Computed values

Q: What does RPBE give for a single C adatom on Nb(100) (remark: not checked against measurements)?
A: The adsorption energy referenced to the isolated gas-phase atom (negative if bound) is -9.005 eV.